- (111) surface of silicon with one H atop every top-layer Si atom, etch step (*Si)SiCl3 + HCl(g) → *SiH + SiCl4(g) (HCl breaking the last Si-Si back bond; once the site has reacted with 2 HCl), cell area 1.15 nm²: r2SCAN+rVV10 zero-point vibrational energy correction to the adsorption energy before reaction 0.03 eV